| formula | case | functional | remark | result |
|---|---|---|---|---|
| free pair of neutral lithium and selenium atoms | pair energy minus the sum of the isolated-atom energies, lowest state found | scalar-relativistic CCSD(T) | not checked against measurements | E_int at R = 0.8 Å 52.66 eV; E_int at R = 0.9 Å 34.42 eV; E_int at R = 1 Å 23.29 eV; E_int at R = 1.1 Å 15.80 eV; E_int at R = 1.2 Å 10.40 eV; E_int at R = 1.3 Å 6.473 eV |
| free pair of neutral hydrogen and silicon atoms | pair energy minus the sum of the isolated-atom energies, lowest state found | scalar-relativistic Hartree-Fock | not checked against measurements | E_int at R = 0.25 Å 234.2 eV; E_int at R = 0.3 Å 164.0 eV; E_int at R = 0.35 Å 121.1 eV; E_int at R = 0.4 Å 92.86 eV; E_int at R = 0.45 Å 72.78 eV; E_int at R = 0.5 Å 57.58 eV |
| an isolated pair of neutral B and Cr atoms | lowest electronic state found, relative to the separate atoms | scalar-relativistic PBE0 | not checked against measurements | E_int at R = 0.35 Å 742.9 eV; E_int at R = 0.4 Å 531.9 eV; E_int at R = 0.45 Å 393.3 eV; E_int at R = 0.5 Å 295.9 eV; E_int at R = 0.6 Å 167.4 eV; E_int at R = 0.7 Å 93.35 eV |
| free pair of neutral hydrogen and bromine atoms | pair energy minus the sum of the isolated-atom energies, lowest state found | scalar-relativistic LDA | not checked against measurements | E_int at R = 0.25 Å 447.8 eV; E_int at R = 0.3 Å 295.1 eV; E_int at R = 0.35 Å 205.3 eV; E_int at R = 0.4 Å 148.6 eV; E_int at R = 0.45 Å 110.3 eV; E_int at R = 0.5 Å 82.93 eV |
| free pair of neutral sulfur and chromium atoms | pair energy minus the sum of the isolated-atom energies, lowest state found | scalar-relativistic MP2 | not checked against measurements | E_int at R = 1.8 Å -1.787 eV; E_int at R = 2 Å -2.651 eV |
| free pair of neutral neon and tellurium atoms | pair energy minus the sum of the isolated-atom energies, lowest state found | scalar-relativistic PBE0 | not checked against measurements | E_int at R = 0.2 Å 9385.8 eV; E_int at R = 0.25 Å 5780.2 eV; E_int at R = 0.3 Å 3824.3 eV; E_int at R = 0.35 Å 2667.2 eV; E_int at R = 0.4 Å 1906.5 eV; E_int at R = 0.45 Å 1377.6 eV |
| free pair of neutral calcium and silver atoms | pair energy minus the sum of the isolated-atom energies, lowest state found | scalar-relativistic PBE0 | not checked against measurements | E_int at R = 0.6 Å 955.6 eV; E_int at R = 0.7 Å 550.4 eV; E_int at R = 0.8 Å 323.2 eV; E_int at R = 0.9 Å 198.0 eV; E_int at R = 1 Å 125.9 eV; E_int at R = 1.1 Å 82.00 eV |
| an isolated pair of neutral Ca atoms | lowest electronic state found, relative to the separate atoms | scalar-relativistic LDA | not checked against measurements | E_int at R = 3 Å 0.378 eV; E_int at R = 3.25 Å 0.042 eV; E_int at R = 3.5 Å -0.203 eV; E_int at R = 3.75 Å -0.308 eV |
| an isolated pair of neutral He and Rh atoms | lowest electronic state found, relative to the separate atoms | scalar-relativistic ωB97M-V | not checked against measurements | E_int at R = 2.2 Å -0.063 eV; E_int at R = 2.4 Å -0.012 eV; E_int at R = 2.6 Å -0.027 eV; E_int at R = 2.8 Å -0.018 eV |
| free pair of neutral chlorine and titanium atoms | pair energy minus the sum of the isolated-atom energies, lowest state found | scalar-relativistic PBE0 | not checked against measurements | E_int at R = 1.1 Å 48.74 eV; E_int at R = 1.2 Å 31.60 eV; E_int at R = 1.3 Å 19.58 eV; E_int at R = 1.4 Å 11.41 eV; E_int at R = 1.5 Å 5.778 eV; E_int at R = 1.6 Å 1.942 eV |
| an isolated pair of neutral Al and Au atoms | lowest electronic state found, relative to the separate atoms | scalar-relativistic LDA | not checked against measurements | E_int at R = 0.25 Å 9617.9 eV; E_int at R = 0.3 Å 6159.2 eV; E_int at R = 0.35 Å 4145.1 eV; E_int at R = 0.4 Å 2891.3 eV; E_int at R = 0.45 Å 2061.0 eV; E_int at R = 0.5 Å 1493.9 eV |
| free pair of neutral aluminum and hafnium atoms | pair energy minus the sum of the isolated-atom energies, lowest state found | scalar-relativistic ωB97M-V | not checked against measurements | E_int at R = 0.6 Å 734.1 eV; E_int at R = 0.7 Å 428.1 eV; E_int at R = 0.8 Å 267.7 eV |
| free pair of neutral antimony and tellurium atoms | pair energy minus the sum of the isolated-atom energies, lowest state found | scalar-relativistic PBE0 | not checked against measurements | E_int at R = 1.4 Å 58.21 eV; E_int at R = 1.5 Å 38.99 eV; E_int at R = 1.6 Å 25.69 eV; E_int at R = 1.8 Å 9.824 eV; E_int at R = 2 Å 2.130 eV; E_int at R = 2.2 Å -1.306 eV |
| free pair of neutral niobium and platinum atoms | pair energy minus the sum of the isolated-atom energies, lowest state found | scalar-relativistic LDA | not checked against measurements | E_int at R = 0.8 Å 665.2 eV; E_int at R = 0.9 Å 394.8 eV; E_int at R = 1 Å 237.2 eV |
| free pair of neutral strontium and rhodium atoms | pair energy minus the sum of the isolated-atom energies, lowest state found | scalar-relativistic Hartree-Fock | not checked against measurements | E_int at R = 0.3 Å 10295.2 eV; E_int at R = 0.35 Å 6977.0 eV; E_int at R = 0.4 Å 4969.2 eV; E_int at R = 0.45 Å 3491.3 eV; E_int at R = 0.5 Å 2507.4 eV; E_int at R = 0.6 Å 1407.8 eV |
| an isolated pair of neutral V and Ru atoms | lowest electronic state found, relative to the separate atoms | scalar-relativistic ωB97M-V | not checked against measurements | E_int at R = 0.6 Å 953.2 eV; E_int at R = 0.7 Å 526.1 eV; E_int at R = 0.8 Å 292.1 eV; E_int at R = 0.9 Å 166.4 eV; E_int at R = 1 Å 96.21 eV; E_int at R = 1.1 Å 55.18 eV |